First-principles data

The N_{O}–V_{In} center in c-In2O3 (charge +1, spin 1/2, on the In site with 6 O at a mean 2.19 Å, about C1 symmetry, nucleus: In with 5 O at 2.09 to 2.24 Å, 3.45 Å from the atom with the most spin) was studied in PBEsol on HSE06 geometries (remark: this charge is never the stable one), where its quadrupole coupling eQVzz/h of ¹¹⁵In equals -144 MHz and its net spin on the atom (in its Voronoi cell) equals 0.004 electrons.